First-principles data

r²SCAN gives Ga$_{5}$Re (space group Cmce, No. 64) an electrons per atom (filled shells, Re 5d) of 6.3, a band centre from the Fermi level (filled shells, Re 5d) of -3.05 eV, an electrons per atom (filled shells, Ga 4s) of 1.1, a band centre from the Fermi level (filled shells, Ga 4s) of -6.63 eV, an electrons per atom (filled shells, Ga 4p) of 1.9 and a band centre from the Fermi level (filled shells, Ga 4p) of -4.13 eV.
r²SCAN predicts that In (space group P4$_{1}$32, No. 213) has a reflectance (450 nm) of 90 %, a reflectance (550 nm) of 89 %, a reflectance (633 nm) of 89 % and a reflectance (650 nm) of 89 %.
r²SCAN predicts that Zn$_{2}$SrP$_{2}$ (space group I4/mmm, No. 139) has a hole mass (in the ab plane) of 1.5 m_e and a hole mass (along c) of 0.17 m_e.
r²SCAN predicts that PtPd$_{3}$Ba$_{2}$Sb$_{4}$ (space group P$\bar{4}$m2, No. 115) has a resistivity times mean free path along worst axis of 83.0 ×10⁻¹⁶ Ω m².
r²SCAN predicts that Al$_{2}$Mg$_{2}$La (space group I4/mmm, No. 139) has a volume of 24 Å³ per atom.
HSE06 predicts that InFeNa$_{2}$O$_{4}$ (space group P2/m, No. 10) has a calculated band gap of 3.2 eV.
r²SCAN predicts that Hf2MnRu (space group Fm-3m) has a plasma frequency of 4.06 eV, a rms Fermi velocity of 4.46 ×10⁵ m/s, a resistivity times mean free path of 14.6 ×10⁻¹⁶ Ω m² and a spin polarisation of current of 11 %.
r²SCAN gives PtZn5 (space group C2/m) a mean Bader charge (Pt) of -1.13 e and a mean Bader charge (Zn) of 0.23 e.
HSE06 gives Ba$_{3}$SiN$_{3}$H (space group Cmce, No. 64) a calculated least direct gap of 2.35 eV and a calculated band gap with spin-orbit coupling of 2.30 eV.
r²SCAN predicts that AlCa$_{3}$As$_{3}$ (space group Pnma, No. 62) has a mean Bader basin volume (Ca) of 14.5 Å³, a mean Bader basin volume (Al) of 8.1 Å³ and a mean Bader basin volume (As) of 40.1 Å³.
r²SCAN gives Al$_{3}$NiTi$_{3}$Si$_{2}$ (space group P$\bar{6}$2m, No. 189) a net magnetic moment of 0.2 μB per atom.
r²SCAN gives HfBaLi$_{2}$S$_{4}$ (space group I$\bar{4}$2m, No. 121) a volume of 24 Å³ per atom.
r²SCAN predicts that Pd$_{2}$Eu$_{3}$ (space group R$\bar{3}$, No. 148) has an elastic constant (C11) of 62.1 GPa, an elastic constant (C12) of 26.9 GPa, an elastic constant (C13) of 27.9 GPa, an elastic constant (C33) of 64.7 GPa, an elastic constant (C44) of 16.1 GPa and an elastic constant (C14) of -2.3 GPa.
r²SCAN gives GaSm (space group Cmcm, No. 63) a mean interband ε2 from 800 to 2500 nm of 23.
r²SCAN gives LaCo2SnSb (space group P4/nmm) a states at the Fermi level per eV per atom of its element (La 5d) of 0.58, a states at the Fermi level per eV per atom of its element (La 4f) of 0.099, a states at the Fermi level per eV per atom of its element (Co 3d) of 1.09, a states at the Fermi level per eV per atom of its element (Sn 5s) of 0.029, a states at the Fermi level per eV per atom of its element (Sn 5p) of 0.34 and a states at the Fermi level per eV per atom of its element (Sb 5s) of 0.028.
r²SCAN gives Pd$_{4}$TiHf$_{2}$As$_{4}$ (space group Pm, No. 6) a states at Fermi level with spin-orbit coupling of 0.13 per eV per atom.